Calculated properties

| formula | space group | system | functional | remark | result |
|---|---|---|---|---|---|
| Mo occupying an interfacial Si site in the coincidence-matched Si-terminated CoSi₂(111)/N-terminated WC-type TaN(0001) heterostructure | - | 0.86 nm² of interface per solute atom, surface cell ratio 7:12, relative rotation 10.9°, residual TaN strain -2.2% / -2.2% | r2SCAN | this method missed its lab check; an idealized interface, with no sites tried inside the TaN; a lower structure may exist; the clean interface may be only metastable; the conductor would break within itself first; the fracture surfaces are metastable | Rice-Wang change in work of separation per solute atom, solute on the CoSi₂ fracture surface (negative if embrittling) 0.32 eV; change in work of separation per unit area, solute on the CoSi₂ fracture surface 0.06 J/m^2 |
| cubic HfC | Fm3̄m, #225 | vacancy-mediated migration of platinum, on the Hf sublattice, in a pair with one Hf vacancy | RPBE on r2SCAN geometries | not checked against measurements; an upper bound; activation energies built on it missed their lab check | 3D migration barrier 5.78 eV; energy of the highest solute–vacancy exchange transition state above the lowest-energy solute–vacancy pair 4.00 eV |
| oxidation of the Si-Si bond of cluster-model silicon, SiH₃-SiH₃, by the HO₂⁻ ion in water | - | 4 additional explicit waters, etchant concentration 1 mol L⁻¹, via a stepwise oxidation mechanism, not the lowest route located | DLPNO-CCSD(T)/CBS//B3LYP-D4 plus ωB97M-V/SMD solvation | this method missed its lab check | ΔG‡(25 °C, largest rise from reactants or any earlier minimum) 49.8 kJ/mol |
| bare Pt(111) | - | ordered monolayer of the amine C8H19N (R-NH2 → RNH2*, R = octyl), 5 molecules per nm², 1 per cell | optB88-vdW on rev-vdW-DF2 geometries | this kind of calculation missed its lab check; such changes were mostly too negative; noisy by about 0.05 eV | work function shift relative to the uncoated surface -3.69 eV |
| GaP | - | V_{P}–Hᵢ pair, charge 0, C2v symmetry, local vibrational mode: the highest of 3 | r2SCAN | the cell may be too small; may depend on the cell's size and k-points; rough, as the stretch pulls hard on its neighbours | harmonic wavenumber ν̃ 829 cm⁻¹; harmonic wavenumber with deuterium substituted for the hydrogen atom of the defect 598 cm⁻¹ |
| polar orthorhombic (Pca21) Hf0.5Zr0.5O2 with Al on 3.12% of the cation sites, Sc on 3.12% of the cation sites and compensating vacancies on 1.56% of the O sites | - | stress-free, one quasi-random Hf15Zr15AlScO63 cell, uniform polarization reversal through the tetragonal structure | r2SCAN | not checked against measurements | energy barrier for polarization reversal 47.6 meV per formula unit; energy difference between the reversed and initial states at fixed dopant positions 17.5 meV per formula unit; P_s = ΔP/2 along the c axis 46.0 μC/cm2 |
| orthorhombic Si₂CN₄ | Aea2, #41 | S_{N} center, Wyckoff 8b site, 1-fold coordinated by C, mean neighbour distance 1.21 Å | DD-RSH-CAM | a charge may not be stable; the carriers may be the host's own; this method missed its lab check | charge-state transition level (-2/-3) referenced to the VBM 7.16 eV; charge-state transition level (-2/-3) under the CBM 0.30 eV |
| pristine Cu(100) surface | - | reaction H2 → H* + H* (dissociative adsorption), lateral cell area of 1.01 nm² | RPBE//r2SCAN+rVV10 | not checked against measurements | ΔE_ads before reaction (negative if bound) 0.26 eV; reaction energy from separated reactants to product -0.10 eV |
| aqueous conversion of [In(C6H6O7)(H2O)4]⁺ (pentagonal bipyramidal, singlet, ligand bound by 1 alcohol OH and 2 carboxyl O, protonated at carboxyl O and coordinated alcohol O) to [In(C6H6O7)(H2O)4]⁺ (octahedral, singlet, ligand bound by 1 alcohol O and 1 carboxyl O, protonated at carboxyl O ×2) | - | ligand, in any protonation state: citrate | PBE0-D3(BJ)/SMD//B3LYP-D4 with no outer waters | not checked against measurements | standard ΔG at 25 °C -22.0 kJ/mol |
| amorphous Ga-Zn oxide (Ga:Zn = 5:1) | - | O atom (bonded to 2 Ga and 1 Zn at 1.88 to 2.01 Å), defect-free, quenched sample 3 | LAK on r2SCAN geometries | such values missed their lab check; a learned potential made the glass; the sign means little, as η is near 1 | ¹⁷O quadrupole coupling C_Q (eQV_zz/h) -3.20 MHz |
| cubic La2O3 | Ia-3 | Nb on La's site, on the 24d site with 6 O neighbours at a mean 2.45 Å, with the pure elements as reservoirs | HSE06 | a hybrid suits this metal reservoir poorly; not checked against measurements | formation energy with the Fermi level at midgap 1.11 eV; energetically most favorable charge state, Fermi level halfway between VBM and CBM 2 e; defect formation energy of the +2 charge state for E_F at the valence band edge -3.83 eV; defect formation energy of the +1 charge state for E_F at the valence band edge 0.12 eV; defect formation energy of the 0 charge state for E_F at the valence band edge 4.18 eV; defect formation energy of the -1 charge state for E_F at the valence band edge 8.74 eV |
| interstitial N at the Σ9 (221)[1-10] symmetric tilt grain boundary in CsCl-type NiAl | - | one solute atom per 0.74 nm² | PBEsol | not checked against measurements; on the faces it's nearly two separate defects; the cut leaves faces that lie above the crystal's plain ones | ΔW_sep per solute atom (Rice-Wang), solute at the most stable site of either fracture surface, negative for embrittlement -0.91 eV |
| clean rhodium (111) surface | - | ordered monolayer of the thiol C11H25NS (R-SH → RS* + ½ H2, R = 11-aminoundecyl), 4.6 molecules per square nanometre, with 2 in the computational cell | optB88-vdW on rev-vdW-DF2 geometries | this kind of calculation missed its lab check; such changes were mostly too negative; noisy by about 0.05 eV | work function shift relative to the uncoated surface -2.42 eV |
| gas-phase formation of a rearranged NiPr₂⁺ ion via e⁻ + MgH(NiPr₂) → MgH + NiPr₂⁺ + 2e⁻ | - | - | CCSD(T)//ωB97X-D3(BJ) | not checked against measurements | thermochemical threshold at 0 K 7.90 eV |
| 2H-MoTe2 | P63/mmc | Ir on Mo's site | DD-RSH-CAM | - | zero-phonon line for hole capture in charge state -1 0.74 eV; relaxation energy E_rel (hole capture, initial charge -1) 0.12 eV; avg. phonon energy (h⁺ capture at q = -1) 13 meV; Huang–Rhys factor S (lower bound, hole capture, q = -1) 8.8; classical barrier height E_b for nonradiative h⁺ capture at q = -1 0.84 eV; emission maximum assuming radiative hole capture by a center of charge -1 0.63 eV |
| hexagonal Ti₂AlC | P6₃/mmc, #194 | MAX-phase structure under uniaxial tensile stress along [0001], lateral and shear stresses relaxed to zero | r2SCAN | - | length of the most stretched Ti–Al bond at 12.5% tensile strain 3.166 Å; length of the most stretched Ti–Al bond at 15% tensile strain 3.226 Å; length of the most stretched Ti–Al bond at 17.5% tensile strain 3.293 Å; length of the most stretched Ti–Al bond at 20% tensile strain 3.361 Å; length of the most stretched Ti–Al bond at 22.5% tensile strain 3.432 Å; length of the most stretched Ti–Al bond at 25% tensile strain 3.506 Å |